Computed values

| crystal | symmetry | theory | result |
|---|---|---|---|
| CuZn3Al12 | P4/mmm | r2SCAN | V/N 15.4 Å³ per atom |
| La2PdAu2 | C2/m | r2SCAN | ΔHf -0.90 eV per atom |
| Fe3InGe2 | P6/mmm | r2SCAN | computed band gap 0.00 eV |
| Nb6FePd | I4/mmm | r2SCAN | ΔHf -0.01 eV per atom |